First-principles data

Compound  Space group  System  Functional  Remark  Isotropic ²⁹Si hyperfine coupling a [MHz]  Axial ²⁹Si hyperfine coupling b (A∥ = a + 2b) [MHz]
3C-SiC  F-43m  N on C's site next to a vacancy of Si, 3C polytype, charge 0, spin 3/2, about C3v symmetry, nucleus: Si with 4 C at 1.84 to 1.90 Å, 1.84 Å from the atom with the most spin, mean of 6 alike  HSE06  a state with opposed spins is lower; not HSE06's ground state; the isotropic part lacks core polarization  11.0  0.19
Si  -  platinum at a substitutional site, charge -1, spin 1/2, about C1 symmetry, nucleus: Si with 1 Pt at 2.32 Å and 3 Si at 2.34 to 2.40 Å, 2.32 Å from the atom with the most spin  r2SCAN on HSE06 geometries  not the lowest state that a search found; the ground state is unsure; rough, as it's sensitive to the k-mesh; the isotropic part lacks core polarization  -64.3  -12.0
beta-Si3N4  -  substitutional arsenic on the nitrogen site, charge -3, spin 1/2, on the N site with 3 Si at a mean 1.74 Å, about C1 symmetry, nucleus: Si with 3 N at 1.80 to 1.98 Å and 1 As at 2.28 Å, 2.28 Å from the atom with the most spin  HSE06  this charge is never the stable one; the isotropic part lacks core polarization  -157  -13.3
zinc-blende SiGe  -  fluorine–vacancy defect pair (F_i–v_Ge), an ordered alloy, charge -1, spin 1, about Cs symmetry, nucleus: Si with 4 Ge at 2.40 to 2.42 Å, 2.42 Å from the atom with the most spin, mean of 2 alike, the lower in isotropic coupling's size of 2 such  PBEsol on HSE06 geometries  the isotropic part lacks core polarization  -8.30  -2.43
alpha-quartz SiO2  #154  oxygen divacancy (v_O–v_O), charge -1, spin 1/2, about C2 symmetry, nucleus: Si with 2 O at 1.68 Å and 2 Si at 2.53 Å, with the most spin  PBEsol on HSE06 geometries  the isotropic part lacks core polarization  -565  -27.0
sinoite (Si2N2O)  -  vacancy–oxygen defect pair (v_Si–O_N), charge 0, spin 1/2, about C1 symmetry, nucleus: Si with 1 O at 1.61 Å and 3 N at 1.69 to 1.79 Å, 2.51 Å from the atom with the most spin  r2SCAN on HSE06 geometries  the isotropic part lacks core polarization  -13.1  -1.79